Calculations on an In atom (neighbours O at 2.15, 2.18, 2.18, 2.20, 2.23 and 2.41 Å; nearest metal Zn at 3.11 Å; 5.15 Å from the defect) at an O vacancy (charge +1; the missing O was bonded to 2 In and 1 Zn; nearest metals In at 1.5 Å, In at 2.5 Å, Zn at 2.7 Å, Ga at 3.2 Å and In at 3.5 Å) in a-InGaZnO (In:Ga:Zn = 3:1:1) with HSE06 on r²SCAN geometries (remark: not checked against measurements; a learned potential made the glass; this method's Ga and In couplings were 30 to 70% too small in two measured radicals; the isotropic part lacks core polarization; this form is never the stable one in HSE06) yield a ¹¹⁵In isotropic hyperfine coupling constant of 83.6 MHz, a principal value of A(¹¹⁵In) with the smallest magnitude of 79.8 MHz, a middle eigenvalue of the In-115 hyperfine matrix (ordered by magnitude) of 80.3 MHz and a largest-magnitude principal value of the ¹¹⁵In hyperfine tensor of 90.6 MHz.